Within DFT-PBEsol, Hf₂Ta₅Ga (space group P4/mmm) is found to have an ωln of 11.8 meV, a clean-limit London penetration depth of 50 nm, a superconducting coherence length in the clean limit of 37 nm, a relative spread of the superconducting gap Δk across the Fermi surface of 36 % and a twice the first moment of the Eliashberg function α²F(ω) of 176 meV².
CsPd5AuI2 (space group P4/mmm) was studied in DFT (r2SCAN), where its formation energy equals -0.27 eV/atom.
Si₂H₂S (space group Cmcm) was studied in r2SCAN+rVV10, where its formation energy equals -0.15 eV/atom.
K4CdP2 (space group R-3m) was studied in DD-r2SCANH with spin-orbit coupling, where its theoretical bandgap energy equals 2.19 eV.